r²SCAN ΔSCF run on orthorhombic Hf0.5Zr0.5O2 slab between the (111) surfaces of two TiN electrodes, with a further 5.6 O atoms per square nanometre, Ti atom (bonded to 1 O at 1.92 Å and 4 N at 2.00 to 2.29 Å; bonded to the added N; in the electrode's outer plane that the polarization points away from) at interstitial N (1.4 Å outside the electrode's outer plane that the polarization points away from) in a stack (remark: atoms' shifts narrowly missed their lab check; one small model of the interface; the oxide has a head-to-head domain wall; includes a wider rearrangement of the stack; atoms move off their sites) finished: Ti 2p3/2 CEBE (zero at EF, scale calibrated to one measured line) = 454.98 eV, EB(Ti 2p) − mean EB(Ti 2p, defect-free electrode interior) = -0.18 eV